We ran mBJ on RbOsF6 [No. 166] and found that its largest spin moment on one atom is 2.609 μB.